Calculated properties

* hexagonal rhodium monoboride: rev-vdW-DF2 highest phonon frequency, without LO-TO splitting 661 cm-1, zero-point energy 0.060 eV/atom, vibrational entropy at 298 K per mole of formula units 41.1 J/(mol K)
* VF5 (vanadium(V) fluoride) [Pnma]: rev-vdW-DF2 (remark: has imaginary modes) highest phonon frequency, without LO-TO splitting 812 cm-1, zero-point energy 0.060 eV/atom, vibrational entropy at 298 K per mole of formula units 154.6 J/(mol K)
* FeB-type hafnium monosilicide: rev-vdW-DF2 highest phonon frequency, without LO-TO splitting 402 cm-1, zero-point energy 0.042 eV/atom, vibrational entropy at 298 K per mole of formula units 55.4 J/(mol K)
* cubic boron monophosphide: rev-vdW-DF2 highest phonon frequency, without LO-TO splitting 801 cm-1, zero-point energy 0.100 eV/atom, vibrational entropy at 298 K per mole of formula units 20.1 J/(mol K)
* bcc molybdenum: rev-vdW-DF2 highest phonon frequency, without LO-TO splitting 262 cm-1, zero-point energy 0.036 eV/atom, vibrational entropy at 298 K per mole of formula units 28.6 J/(mol K)
* MoBr4 [C2/m]: rev-vdW-DF2 (remark: open d shells are described poorly without a U) highest phonon frequency, without LO-TO splitting 287 cm-1, zero-point energy 0.026 eV/atom, vibrational entropy at 298 K per mole of formula units 198.2 J/(mol K)
* MoOF4 (molybdenum tetrafluoride oxide) [P21/c]: rev-vdW-DF2 (remark: has imaginary modes) highest phonon frequency, without LO-TO splitting 1042 cm-1, zero-point energy 0.061 eV/atom, vibrational entropy at 298 K per mole of formula units 159.6 J/(mol K)
* skutterudite nickel triphosphide: rev-vdW-DF2 highest phonon frequency, without LO-TO splitting 416 cm-1, zero-point energy 0.052 eV/atom, vibrational entropy at 298 K per mole of formula units 85.3 J/(mol K)
* MoO2Cl2 (molybdenum dioxydichloride) [Cc]: rev-vdW-DF2 (remark: has imaginary modes) highest phonon frequency, without LO-TO splitting 1001 cm-1, zero-point energy 0.056 eV/atom, vibrational entropy at 298 K per mole of formula units 136.8 J/(mol K)
* PdF3 (palladium(II) hexafluoropalladate(IV)) [R-3c]: rev-vdW-DF2 (remark: open d shells are described poorly without a U) highest phonon frequency, without LO-TO splitting 532 cm-1, zero-point energy 0.047 eV/atom, vibrational entropy at 298 K per mole of formula units 104.2 J/(mol K)
* D8m pentatungsten trisilicide: rev-vdW-DF2 highest phonon frequency, without LO-TO splitting 451 cm-1, zero-point energy 0.039 eV/atom, vibrational entropy at 298 K per mole of formula units 241.6 J/(mol K)
* Zr3Al2 [P42/mnm]: rev-vdW-DF2 highest phonon frequency, without LO-TO splitting 385 cm-1, zero-point energy 0.035 eV/atom, vibrational entropy at 298 K per mole of formula units 160.0 J/(mol K)
* delta′-niobium(III) nitride: rev-vdW-DF2 highest phonon frequency, without LO-TO splitting 646 cm-1, zero-point energy 0.072 eV/atom, vibrational entropy at 298 K per mole of formula units 31.1 J/(mol K)
* AlB2 (aluminium diboride) [P6/mmm]: rev-vdW-DF2 highest phonon frequency, without LO-TO splitting 985 cm-1, zero-point energy 0.091 eV/atom, vibrational entropy at 298 K per mole of formula units 38.2 J/(mol K)
* PdP3 (palladium triphosphide) [Im-3]: rev-vdW-DF2 highest phonon frequency, without LO-TO splitting 432 cm-1, zero-point energy 0.047 eV/atom, vibrational entropy at 298 K per mole of formula units 97.6 J/(mol K)
* CoP2 [P21/c]: rev-vdW-DF2 highest phonon frequency, without LO-TO splitting 481 cm-1, zero-point energy 0.059 eV/atom, vibrational entropy at 298 K per mole of formula units 54.6 J/(mol K)